Compound  Space group  System  Functional  Remark  Electron affinity [eV]
ZnCd2BeS4(11-20) surface  R3m, rhombohedral  t_film = 9.6 Å  vdW-DF2  -  4.49
Al2SiTe(110) surface  I-42d, tetragonal  t_film = 14.7 Å  HSE06  -  4.29
Al2Si2O7  -  (010) film, about 12 Å thick (on the ordered crystal's own axes), with Sc for the outermost Al  HSEsol  -  1.18
AlScY2O6(11-20) surface  R-3, rhombohedral  t_film = 5.5 Å  HSE03  -  2.08
K4CsH5(100) surface  C2/m, monoclinic  t_film = 11.7 Å  WC  -  0.95
GaAuTe3(001) surface  P-1, triclinic  t_film = 12.5 Å  r2SCAN  -  4.97
InCrO3  Pnma  (100) surface, 8.0 Å film  HSE06  not the ground state  4.25
ZrSnO4  C2/c  (001) surface, 7.6 Å film  LDA  -  4.50